Computed values

| Crystal | System | Method | Remark | Isotropic hyperfine constant A_iso of ¹¹⁵In [MHz] | ¹¹⁵In hyperfine coupling tensor principal component (smallest in magnitude) [MHz] | ¹¹⁵In hyperfine interaction along the principal axis of second-strongest coupling [MHz] | A_max(¹¹⁵In) (hyperfine principal value of largest magnitude) [MHz] |
|---|---|---|---|---|---|---|---|
| amorphous InGaZnO4 (cooled at 3 K/ps) | In atom (neighbours O at 2.07, 2.19, 2.22, 2.29 and 2.38 Å; nearest metal Ga at 2.84 Å; 1.95 Å from the defect) with the most spin in its sphere at an O vacancy (charge +1; the missing O was bonded to 1 In, 1 Ga and 1 Zn; nearest metals Ga at 1.6 Å, Zn at 1.8 Å, In at 2.0 Å, Zn at 3.4 Å and In at 3.4 Å) | HSE06 on r2SCAN geometries | not checked against measurements; a learned potential made the glass; this method's Ga and In couplings were 30 to 70% too small in two measured radicals; the isotropic part lacks core polarization; this form is never the stable one in HSE06 | 2605 | 2543 | 2545 | 2728 |